Calculated properties

r²SCAN gives CaLa2Au3 [Cmmm, no. 65] an ε″ (interband, 3 eV) of 3.4 and an ε″ (interband, 5 eV) of 7.8.
r²SCAN predicts that InSn4Bi [C2/m, no. 12] has an ε″ (interband, 3 eV) of 11 and an ε″ (interband, 5 eV) of 2.3.
r²SCAN predicts that YNi2Ga3 [P6/mmm] has an ε″ (interband, 0.5 eV) of 73, an ε″ (interband, 0.75 eV) of 62, an ε″ (interband, 1 eV) of 42, an ε″ (interband, 1.25 eV) of 37, an ε″ (interband, 1.5 eV) of 31 and an ε″ (interband, 2 eV) of 17.
r²SCAN predicts that RhIrGa2 [Fm-3m, no. 225] has an ε″ (interband, 0.5 eV) of 18, an ε″ (interband, 0.75 eV) of 23, an ε″ (interband, 1 eV) of 24, an ε″ (interband, 1.25 eV) of 21, an ε″ (interband, 1.5 eV) of 16 and an ε″ (interband, 2 eV) of 16.
r²SCAN+rVV10 predicts that Ba2Sn2Sb2As [C2/m, no. 12] has an ε″ (interband, 0.5 eV) of 13, an ε″ (interband, 0.75 eV) of 9.6, an ε″ (interband, 1 eV) of 14, an ε″ (interband, 1.25 eV) of 13, an ε″ (interband, 1.5 eV) of 15 and an ε″ (interband, 2 eV) of 11.
r²SCAN gives ordered YIn0.5Ga4.5 [P4/mmm, no. 123] an ε″ (interband, 3 eV) of 11 and an ε″ (interband, 5 eV) of 4.2.
r²SCAN predicts that ZrTiSbP [P-3m1, no. 164] has an ε″ (interband, 0.5 eV) of 58, an ε″ (interband, 0.75 eV) of 42, an ε″ (interband, 1 eV) of 35, an ε″ (interband, 1.25 eV) of 27, an ε″ (interband, 1.5 eV) of 21 and an ε″ (interband, 2 eV) of 17.
r²SCAN predicts that Ca2Cu2Zn15 [R-3m, no. 166] has an ε″ (interband, 3 eV) of 13 and an ε″ (interband, 5 eV) of 4.7.
r²SCAN predicts that Sc3Cu4Si4 [Immm, no. 71] has an ε″ (interband, 3 eV) of 12 and an ε″ (interband, 5 eV) of 9.8.
r²SCAN predicts that Y2ScPdO [P4/mmm] has an ε″ (interband, 0.5 eV) of 28, an ε″ (interband, 0.75 eV) of 27, an ε″ (interband, 1 eV) of 21, an ε″ (interband, 1.25 eV) of 16, an ε″ (interband, 1.5 eV) of 13 and an ε″ (interband, 2 eV) of 16.
r²SCAN predicts that LaNiRhSi2 [I-4m2, no. 119] has an ε″ (interband, 0.5 eV) of 54, an ε″ (interband, 0.75 eV) of 41, an ε″ (interband, 1 eV) of 24, an ε″ (interband, 1.25 eV) of 17, an ε″ (interband, 1.5 eV) of 14 and an ε″ (interband, 2 eV) of 12.
r²SCAN gives NiAu3 [I4/mmm, no. 139] an ε″ (interband, 3 eV) of 9.9 and an ε″ (interband, 5 eV) of 5.6.
r²SCAN gives Ti2RhPdGa2 [P-6m2] an ε″ (interband, 3 eV) of 12 and an ε″ (interband, 5 eV) of 8.0.
r²SCAN predicts that Sr2Rh5B2 [R-3m, no. 166] has an ε″ (interband, 0.5 eV) of 69, an ε″ (interband, 0.75 eV) of 46, an ε″ (interband, 1 eV) of 41, an ε″ (interband, 1.25 eV) of 27, an ε″ (interband, 1.5 eV) of 18 and an ε″ (interband, 2 eV) of 13.
r²SCAN predicts that Nb3Zn3N [Fd-3m, no. 227] has an ε″ (interband, 0.5 eV) of 57, an ε″ (interband, 0.75 eV) of 39, an ε″ (interband, 1 eV) of 41, an ε″ (interband, 1.25 eV) of 33, an ε″ (interband, 1.5 eV) of 24 and an ε″ (interband, 2 eV) of 22.
r²SCAN predicts that Mg2Pt3Al9 [Cmcm, no. 63] has an ε″ (interband, 0.5 eV) of 51, an ε″ (interband, 0.75 eV) of 36, an ε″ (interband, 1 eV) of 33, an ε″ (interband, 1.25 eV) of 29, an ε″ (interband, 1.5 eV) of 31 and an ε″ (interband, 2 eV) of 31.